First-principles data

When Fe migration by the vacancy mechanism in V2AlC (P63/mmc) (on Al's site, paired with a vacancy of Al) is calculated with PBEsol on r2SCAN geometries (remark: not checked against measurements; activation energies built on it missed their lab check), the migration barrier (within the (001) plane) is 0.94 eV and the top of the highest hop in which the guest moves (above the lowest guest-vacancy pair) is 0.94 eV. We ran HSE06 hybrid DFT on interstitial Ta diffusion in C-type yttrium sesquioxide (path: the lowest for long-range travel, charge +2) (remark: a change of spin could lower the barrier; not checked against measurements) and found that its migration barrier is 2.51 eV and its migration volume (positive if pressure raises the barrier) is 1.2 Å³. When diffusion of the pair of substitutional S and a vacancy on Si sites along the coherent interface of C54 TiSi2(001) with O-terminated α-quartz SiO2(0001) (0.1° twist, 1:1 matching of 2D unit cells, -2.9% and -3.4% strain on the SiO$_2$ side, axes a, b, c in order of increasing length) is calculated with r2SCAN meta-GGA (remark: this method missed its lab check; an idealized interface; may depend on the cell's width), the migration barrier (along [110]) is 2.26 eV, the migration barrier (in the plane, perpendicular to [110]) is 2.26 eV, the migration barrier in the easiest direction minus the bulk's is 1.37 eV and the migration barrier in the easiest direction minus the bulk's, plus the segregation energy is -1.45 eV. When diffusion of the pair of substitutional Cu and a vacancy on Al sites along the coincidence interface of Al3Sc(111) with Ti-terminated TiN(111) (surface cell ratio 1:4, misorientation 0°, ε1 = -3.4% and ε2 = -3.4% in TiN) is calculated with RPBE (remark: the same calculation in r2SCAN missed its lab check; an idealized interface), the migration barrier (along [10-1]) is 1.03 eV, the migration barrier (along [-12-1]) is 1.03 eV, the migration barrier in the easiest direction minus the bulk's is 0.02 eV and the migration barrier in the easiest direction minus the bulk's, plus the segregation energy is 0.48 eV. When diffusion of the pair of substitutional P and a vacancy on Cu sites along the (112)[1-10] symmetric tilt grain boundary in θ-CuAl2 is calculated with RPBE (remark: not checked against measurements; the defect's lowest form includes an antisite, and might come apart; a path might leave an antisite behind; a lower path may exist), the migration barrier (along [1-10]) is 1.46 eV, the migration barrier (along [11-1]) is 1.46 eV, the migration barrier in the easiest direction minus the bulk's is 0.52 eV and the migration barrier in the easiest direction minus the bulk's, plus the segregation energy is 0.03 eV. When diffusion of the pair of substitutional Ag and a vacancy on Al sites along the coincidence interface of Al3Sc(111) with O-terminated α-quartz SiO2(0001) (matched at 3:4 surface cells, rotated by 30°, SiO2 strained by 1.7% and 1.7%) is calculated with GGA-PBEsol (remark: the same calculation in r2SCAN missed its lab check; an idealized interface; a lower structure may exist), the migration barrier (along [10-1]) is 1.75 eV, the migration barrier (along [-12-1]) is 1.75 eV, the migration barrier in the easiest direction minus the bulk's is 0.61 eV and the migration barrier in the easiest direction minus the bulk's, plus the segregation energy is -0.94 eV. We ran PBEsol on r2SCAN geometries on Ge diffusion by exchange with a vacancy in orthorhombic rhodium monosilicide (Pnma, #62) (substitutional on the Si site, paired with a Si vacancy, b < a < c setting) (remark: not checked against measurements; activation energies built on it missed their lab check) and found that its migration barrier (along [010]) is 1.05 eV, its upper bound on the migration barrier (in all three dimensions) is 2.14 eV and its top of the highest hop in which the guest moves (above the lowest guest-vacancy pair) is 1.05 eV. When Na diffusion by exchange with a vacancy in tetragonal niobium trialuminide (I4/mmm, #139) (substitutional on the Al site, paired with V_Al) is calculated with PBEsol on r2SCAN geometries (remark: not checked against measurements; an upper bound; activation energies built on it missed their lab check), the migration barrier (within the (001) plane) is 1.21 eV, the upper bound on the migration barrier (in all three dimensions) is 1.72 eV and the top of the highest hop in which the guest moves (above the lowest guest-vacancy pair) is 0.62 eV. We ran RPBE on r2SCAN geometries on Mg diffusion by exchange with a vacancy in cubic IrAl (Pm$\bar{3}$m, #221) (substitutional on the Ir site, paired with V_Ir) (remark: not checked against measurements; an upper bound; activation energies built on it missed their lab check) and found that its migration barrier (in all three dimensions) is 4.47 eV and its top of the highest hop in which the guest moves (above the lowest guest-vacancy pair) is 1.38 eV. When Ca diffusion by exchange with a vacancy in cubic columbium (Im$\bar{3}$m, #229) (substitutional on the Nb site, paired with V_Nb) is calculated with r2SCAN meta-GGA (remark: not checked against measurements), the migration barrier (in all three dimensions) is 0.97 eV, the top of the highest hop in which the guest moves (above the lowest guest-vacancy pair) is 0.02 eV and the solute-vacancy binding energy (positive if they attract) is 1.03 eV. When diffusion of the pair of substitutional Ti and a vacancy on Al sites along the Σ5 (310)[001] symmetric tilt grain boundary in L12 Al3Sc is calculated with RPBE (remark: not checked against measurements), the migration barrier (along [001]) is 1.68 eV and the migration barrier (along [1-30]) is 3.05 eV. We ran r2SCAN meta-GGA on interstitial Cd diffusion in hexagonal molybdenum monophosphide (P$\bar{6}$m2, #187) (remark: not checked against measurements) and found that its migration barrier (within the (001) plane) is 1.12 eV, its migration barrier (in all three dimensions) is 2.17 eV, its solution energy at the highest saddle (against bulk Cd) is 9.22 eV, its energy of the true interstitial above the lowest form, where it takes a host atom's site is 0.85 eV and its migration barrier as a true interstitial, never resting on a host atom's site is 1.32 eV. When Ge migration by the vacancy mechanism in Re (P63/mmc) (on Re's site, paired with a vacancy of Re) is calculated with r2SCAN meta-GGA (remark: not checked against measurements), the migration barrier (in all three dimensions) is 1.76 eV, the top of the highest hop in which the guest moves (above the lowest guest-vacancy pair) is 0.86 eV and the solute-vacancy binding energy (positive if they attract) is 0.38 eV. We ran optB86b-vdW on r2SCAN geometries on vanadium diffusion by exchange with a vacancy in hexagonal osmium (P6$_3$/mmc, #194) (substitutional on the Os site, paired with V_Os) (remark: not checked against measurements) and found that its migration barrier (within the (001) plane) is 2.99 eV, its upper bound on the migration barrier (in all three dimensions) is 3.02 eV, its top of the highest hop in which the guest moves (above the lowest guest-vacancy pair) is 1.65 eV and its solute-vacancy binding energy (positive if they attract) is -0.04 eV. When interstitial Sn diffusion in trigonal tungsten hemicarbide (P$\bar{3}$1m, #162) is calculated with optB86b-vdW on r2SCAN geometries (remark: not checked against measurements; a lower, disordered structure isn't counted), the migration barrier (within the (001) plane) is 0.93 eV, the migration barrier (in all three dimensions) is 2.44 eV and the solution energy at the highest saddle (against bulk Sn) is 8.78 eV. When diffusion of the pair of substitutional Zr and a vacancy on Si sites in bulk C11b WSi2 is calculated with r2SCAN meta-GGA (remark: not checked against measurements), the migration barrier is 1.76 eV.